Computed values

MACE-MPA-0 (machine-learned potential) predicts that BaPbTi2O6 [I4mm] has an E_f of -2.85 eV atom⁻¹.
PET-MAD-S 1.6 (machine-learned potential) predicts that Ti3SeS2 [Cm] has an E_f of -1.54 eV atom⁻¹.
DFT (PBE) gives β-Zn2V2O7 [C2/m] (remark: doubtful: it relaxed to a cell whose proportions differ from the given one's by over 8%) an E_f of -1.97 eV atom⁻¹.
DFT (PBE) predicts that Pt10Tl2AsP [Pmmm] (remark: doubtful: it includes the strain energy of another functional's geometry) has an E_f of -0.11 eV atom⁻¹.
DFT (PBEsol) gives BaThTe4 [C2/m] an E_f of -1.26 eV atom⁻¹.
DFT (PBEsol) gives Ga2TeS [Pmn21] an E_f of -0.37 eV atom⁻¹.
r2SCAN meta-GGA predicts that NbW2S6 [Cm] (remark: doubtful: it includes the strain energy of another functional's geometry) has an E_f of -1.02 eV atom⁻¹.
PET-OMAD-S (machine-learned potential) predicts that Zn3S2Se [P3m1] has an E_f of -0.77 eV atom⁻¹.
DFT (PBEsol) gives β-NaFeO2-type MgSiN2 an E_f of -1.31 eV atom⁻¹.
optB86b-vdW gives Pd2GeSi [Pmc21] (remark: doubtful: it includes the strain energy of another functional's geometry) an E_f of -0.48 eV atom⁻¹.
DFT-LDA predicts that Ga3Al3AsSb5 [Cm] has an E_f of -0.15 eV atom⁻¹.
PET-MAD-S 1.6 (machine-learned potential) gives WMoN2 [P3m1] an E_f of -0.21 eV atom⁻¹.
MACE-MPA-0 (machine-learned potential) gives GaAl2As3 [Imm2] an E_f of -0.44 eV atom⁻¹.
PET-MAD-S 1.6 (machine-learned potential) gives Si4Ge3Sn [Pm] an E_f of 0.07 eV atom⁻¹.
revPBE predicts that RuIrCu6Al8 [Cmmm] (remark: doubtful: it includes the strain energy of another functional's geometry) has an E_f of -0.38 eV atom⁻¹.
DFT (PBEsol) predicts that PtPdSi2 [P21/m] has an E_f of -0.70 eV atom⁻¹.